Simulation summary

* tetragonal SrTiO3 in I4/mcm, Al on Ti's site next to interstitial H, charge +1, spin 1/2, about C1 symmetry, nucleus: Sr with 1 H at 2.44 Å and 11 O at 2.54 to 2.87 Å, 2.85 Å from the atom with the most spin: r2SCAN on HSE06 geometries (remark: some of the distortion may be the host's own; the isotropic part lacks core polarization) isotropic ⁸⁷Sr hyperfine coupling constant 5.04 MHz, dipolar hyperfine coupling constant T of ⁸⁷Sr (A∥ = a_iso + 2T) 0.29 MHz
* monoclinic HfO2 in P21/c, N on O's site next to Sr on Hf's site, charge +2, spin 1/2, on the O site with 3 Hf at a mean 2.08 Å, about C1 symmetry, nucleus: Sr with 7 O at 2.27 to 3.03 Å and 1 N at 2.99 Å, part of the defect, 2.99 Å from the atom with the most spin: PBEsol on HSE06 geometries (remark: the isotropic part lacks core polarization) isotropic ⁸⁷Sr hyperfine coupling constant 0.34 MHz, dipolar hyperfine coupling constant T of ⁸⁷Sr (A∥ = a_iso + 2T) -0.13 MHz
* ordered Hf0.5Zr0.5O2 in Pc, no. 7, missing oxygen atom neighboring strontium at the hafnium position, polar orthorhombic phase, Hf and Zr in alternate (001) planes, charge -1, spin 1/2, on the O site with 2 Hf and 1 Zr at a mean 2.11 Å, about C1 symmetry, nucleus: Sr with 7 O at 2.33 to 2.89 Å, part of the defect, 3.67 Å from the atom with the most spin: DFT-HSE06 (remark: the isotropic part lacks core polarization) isotropic ⁸⁷Sr hyperfine coupling constant -58.3 MHz, dipolar hyperfine coupling constant T of ⁸⁷Sr (A∥ = a_iso + 2T) -6.55 MHz
* baddeleyite (zirconium(IV) oxide), strontium at the zirconium position neighboring niobium at the zirconium position, charge 0, spin 1/2, about C1 symmetry, nucleus: Sr with 7 O at 2.34 to 2.47 Å, part of the defect, 2.38 Å from the atom with the most spin: PBEsol on HSE06 geometries (remark: this charge is never the stable one; the isotropic part lacks core polarization) isotropic ⁸⁷Sr hyperfine coupling constant -13.0 MHz, dipolar hyperfine coupling constant T of ⁸⁷Sr (A∥ = a_iso + 2T) -5.44 MHz